{"formula": "SrPd3Si", "sg": "P4/nmm, No. 129", "xc": "r²SCAN", "nearest-neighbour Pd–Si distance [angstrom]": 2.31, "nearest-neighbour Sr–Pd distance [angstrom]": 3.11}
{"formula": "CrAm2O4", "sg": "I4/mmm, No. 139", "xc": "r²SCAN+U", "nearest-neighbour Cr–O distance [angstrom]": 1.93, "nearest-neighbour Am–O distance [angstrom]": 2.32}
{"formula": "RbCoTiS3", "sg": "P21/m, No. 11", "xc": "r²SCAN", "nearest-neighbour Co–S distance [angstrom]": 2.23, "nearest-neighbour Ti–S distance [angstrom]": 2.42, "nearest-neighbour Rb–S distance [angstrom]": 3.26}
{"formula": "Ca2S", "sg": "R-3m, No. 166", "xc": "r²SCAN+rVV10", "nearest-neighbour Ca–S distance [angstrom]": 2.82, "NN Ca–Ca separation [angstrom]": 3.95}
{"formula": "LaYC", "sg": "P3m1", "xc": "r²SCAN+rVV10", "nearest-neighbour Y–C distance [angstrom]": 2.46, "nearest-neighbour La–C distance [angstrom]": 2.59}
{"formula": "CsAc(HF2)2F2", "sg": "C2/c, No. 15", "xc": "r²SCAN", "nearest-neighbour H–F distance [angstrom]": 1.10, "nearest-neighbour Ac–F distance [angstrom]": 2.52, "nearest-neighbour Cs–F distance [angstrom]": 2.87}
{"formula": "RbGdSiSe4", "sg": "P21, No. 4", "xc": "r²SCAN+rVV10", "nearest-neighbour Si–Se distance [angstrom]": 2.24, "nearest-neighbour Gd–Se distance [angstrom]": 2.92, "nearest-neighbour Rb–Se distance [angstrom]": 3.40}
{"formula": "CaGa2SnO6", "sg": "R3, No. 146", "xc": "r²SCAN", "nearest-neighbour Ga–O distance [angstrom]": 1.91, "nearest-neighbour Sn–O distance [angstrom]": 2.07, "nearest-neighbour Ca–O distance [angstrom]": 2.25}
{"formula": "BaCu4TiO(PO4)4", "sg": "P4/nmm, No. 129", "xc": "r²SCAN", "nearest-neighbour P–O distance [angstrom]": 1.53, "nearest-neighbour Ti–O distance [angstrom]": 1.70, "nearest-neighbour Cu–O distance [angstrom]": 1.93, "nearest-neighbour Ba–O distance [angstrom]": 2.82}
{"formula": "BaGdAgTe2Se", "sg": "Cmcm, No. 63", "xc": "r²SCAN+rVV10", "nearest-neighbour Ag–Se distance [angstrom]": 2.68, "nearest-neighbour Ag–Te distance [angstrom]": 2.77, "nearest-neighbour Gd–Se distance [angstrom]": 2.95, "nearest-neighbour Ba–Se distance [angstrom]": 3.30}
{"formula": "Nb2RhSe6", "sg": "C2/m, No. 12", "xc": "r²SCAN+rVV10", "nearest-neighbour Rh–Se distance [angstrom]": 2.43, "nearest-neighbour Nb–Se distance [angstrom]": 2.59}
{"formula": "C12H11ClN2O3", "sg": "P21, No. 4", "xc": "r²SCAN+rVV10", "nearest-neighbour H–O distance [angstrom]": 0.98, "nearest-neighbour H–N distance [angstrom]": 1.04, "nearest-neighbour C–H distance [angstrom]": 1.08, "nearest-neighbour C–O distance [angstrom]": 1.24, "nearest-neighbour C–N distance [angstrom]": 1.29, "NN C–C separation [angstrom]": 1.36}
{"formula": "VSb3(PO4)6", "sg": "P1, No. 1", "xc": "r²SCAN+U", "nearest-neighbour P–O distance [angstrom]": 1.48, "nearest-neighbour Sb–O distance [angstrom]": 1.96, "nearest-neighbour V–O distance [angstrom]": 1.97}
{"formula": "Ac2Sc2Ge2C", "sg": "I4/mmm, No. 139", "xc": "r²SCAN", "nearest-neighbour Sc–C distance [angstrom]": 2.27, "nearest-neighbour Ac–C distance [angstrom]": 2.72, "nearest-neighbour Sc–Ge distance [angstrom]": 3.02}
{"formula": "Ba2MgGa", "sg": "Cmcm, No. 63", "xc": "r²SCAN", "nearest-neighbour Mg–Ga distance [angstrom]": 2.85, "nearest-neighbour Ba–Ga distance [angstrom]": 3.60}
{"formula": "ScHf5Fe6", "sg": "Immm", "xc": "r²SCAN", "nearest-neighbour Hf–Fe distance [angstrom]": 2.68, "nearest-neighbour Sc–Fe distance [angstrom]": 2.72}
{"formula": "Y8SiP3Te4", "sg": "R-3m", "xc": "r²SCAN+rVV10", "nearest-neighbour Y–P distance [angstrom]": 2.81, "nearest-neighbour Y–Si distance [angstrom]": 2.83, "nearest-neighbour Y–Te distance [angstrom]": 3.12}
{"formula": "Sr3Pd4Si2", "sg": "C2/m, No. 12", "xc": "r²SCAN", "nearest-neighbour Pd–Si distance [angstrom]": 2.39, "nearest-neighbour Sr–Pd distance [angstrom]": 3.08}
{"formula": "NdMg12", "sg": "I4/mmm", "xc": "r²SCAN", "NN Mg–Mg separation [angstrom]": 2.94, "nearest-neighbour Nd–Mg distance [angstrom]": 3.61}
{"formula": "Hf2Ga2Al3", "sg": "C2/m, No. 12", "xc": "r²SCAN", "NN Ga–Ga separation [angstrom]": 2.42, "nearest-neighbour Ga–Al distance [angstrom]": 2.56, "nearest-neighbour Hf–Ga distance [angstrom]": 2.74}
{"formula": "TaCoNi4", "sg": "P6/mmm, No. 191", "xc": "r²SCAN", "NN Ni–Ni separation [angstrom]": 2.31, "nearest-neighbour Ta–Co distance [angstrom]": 2.48}
{"formula": "Tb2Ru3Ge5", "sg": "Ibam", "xc": "r²SCAN", "nearest-neighbour Ru–Ge distance [angstrom]": 2.41, "nearest-neighbour Tb–Ge distance [angstrom]": 2.98}
{"formula": "ZrCo2Pd", "sg": "P4/mmm, No. 123", "xc": "r²SCAN", "NN Co–Co separation [angstrom]": 2.70, "nearest-neighbour Zr–Pd distance [angstrom]": 2.70}
{"formula": "La3Au2Zn9", "sg": "Immm", "xc": "r²SCAN", "NN Zn–Zn separation [angstrom]": 2.55, "nearest-neighbour Au–Zn distance [angstrom]": 2.65, "nearest-neighbour La–Zn distance [angstrom]": 3.10}